| Compound | Space group | Method | Bulk modulus [GPa] |
|---|---|---|---|
| KRbAg2O4 | Amm2 | optPBE-vdW | 31 |